Compound  Symmetry  System  Method  Remark  Energy of substitution [eV]
La₃Al₁₁  C2/m  lanthanum-site yttrium (YLa) (site 2 of 2), 1 in every 6 substituted  PET-OMat-S (machine-learned potential)  -  0.25
Si4GeC3  P-43m  Sb substituting for Si, 1 in 16  DFT (LDA)  doubtful: it includes the strain energy of another functional's geometry  2.20
CuAl₅  Cmmm  copper-site cobalt (CoCu), 1 in every 6 substituted  DFT-PBEsol  -  -0.57
W₃MoS₄Se₄  P-6m2  selenium-site chlorine (ClSe) (next to 3 Mo), 1 in every 12 substituted  PET-OMAD-S (machine-learned potential)  doubtful: it includes the strain energy of another functional's geometry  0.25
Pb₆S₃SeTe₂  P2/m  lead-site silver (AgPb) (next to 4 S and 2 Te), 1 in every 12 substituted  DFT (r2SCAN)  doubtful: it includes the strain energy of another functional's geometry  1.41
Al3InGa2P3As3  Cm  S substituting for P (site 1 of 2), 1 in 9  DFT (LDA)  doubtful: it includes the strain energy of another functional's geometry  0.07
IrAl₃  Pm-3m  iridium-site manganese (MnIr), 1 in every 8 substituted  PW91  doubtful: it includes the strain energy of another functional's geometry  1.64
χ-WCo₃  -  tungsten-site zirconium (ZrW), 1 in every 6 substituted  DFT-PBE  -  -0.44
Sr₂MgReO₆  Fm-3m  oxygen-site fluorine (FO), 1 in every 24 substituted  SevenNet-l3i5 (machine-learned potential)  -  -0.65
zircon-type LaVO₄  -  vanadium-site tin (Sn_{V}), 1 in every 6 substituted  DFT-PBE  doubtful  6.69
SiO₂  C2/c  silicon-site germanium (GeSi), 1 in every 12 substituted  DFT-PBEsol  -  3.74
B1 PbSe  -  lead-site bismuth (BiPb), 1 in every 16 substituted  DFT (r2SCAN)  doubtful  1.24
Hf₂ZrTaSe₈  P2/m  hafnium-site lanthanum (LaHf) (site 2 of 2), 1 in every 4 substituted  PET-MAD-S 1.6 (machine-learned potential)  doubtful: it includes the strain energy of another functional's geometry  0.58
HgSe  R3m  selenium-site arsenic (AsSe), -1.2% (111) epitaxial strain, dopant fraction 1/16  r²SCAN+D3(BJ)-ATM  -  1.16
AgMg₂GaS₄  Pmn2₁  silver-site lithium (LiAg), 1 in every 4 substituted  TPSS  doubtful: it includes the strain energy of another functional's geometry  -2.34
δ-MoN  P6₃mc  molybdenum-site bismuth (BiMo) (site 2 of 2), 1 in every 16 substituted  r²SCAN+SOC  doubtful: it includes the strain energy of another functional's geometry  6.97
In₄SbP₃  P-43m  phosphorus-site nitrogen (NP), 1 in every 12 substituted  DFT-PBEsol  -  1.26
In₃GaP₃As  Cm  indium-site cadmium (CdIn) (site 2 of 3), 1 in every 12 substituted  PBEsol+D3  doubtful: it includes the strain energy of another functional's geometry  0.72
Cd₂GeSiO₆  R3  silicon-site antimony (SbSi), 1 in every 4 substituted  DFT-PBEsol  -  4.82
In5Ga2AlSb8  Amm2  Si substituting for Ga, 1 in 4  optB88-vdW  doubtful: it includes the strain energy of another functional's geometry  1.10
InAl₃PAs₃  Cm  indium-site cadmium (CdIn), 1 in every 4 substituted  PET-OMat-S (machine-learned potential)  -  0.57
Mo3InSe3  P63/m  Bi substituting for In, 1 in 4  DFT (r2SCAN)  doubtful: it includes the strain energy of another functional's geometry  2.27
ZrN  P6₃/mmc  zirconium-site titanium (TiZr), 1 in every 18 substituted  DFT (r2SCAN)  -  0.59
InAl₂As₃  P3m1  aluminum-site magnesium (MgAl) (site 1 of 2), biaxially strained by -1% in the (0001) plane ({111} in cubic notation), substituted fraction 1/8  LAK  doubtful: it includes the strain energy of another functional's geometry  0.70
SrAl₂Si₂  P-3m1  silicon-site gallium (GaSi), 1 in every 12 substituted  PBEsol+D3(BJ)  doubtful: it includes the strain energy of another functional's geometry  0.59
W₂S₃Se  P-3m1  selenium-site antimony (SbSe), 1 in every 6 substituted  MACE-MPA-0+D3(BJ) (machine-learned potential)  -  1.59
HfPtSi  Pnma  platinum-site nickel (NiPt), 1 in every 8 substituted  DFT-PBE  -  0.63
In₃Al₃P₅As  P3m1  indium-site tin (SnIn) (site 3 of 3), 1 in every 12 substituted  DFT-PBEsol  -  0.89
LaBiO₃  R3c  bismuth-site lead (PbBi), 1 in every 6 substituted  PET-OMat-S (machine-learned potential)  -  0.82
Co3NiSi8  Fmmm  Ru substituting for Co (site 2 of 2), 1 in 6  PET-OMat-S (machine-learned potential)  -  0.73
delafossite AgInO₂  R-3m  indium-site germanium (GeIn), 1 in every 7 substituted  DFT-PBEsol  -  0.01
W₄S₇Se  Cm  sulfur-site phosphorus (PS) (site 4 of 7), 1 in every 14 substituted  PET-OMat-S+D3(BJ) (machine-learned potential)  -  1.47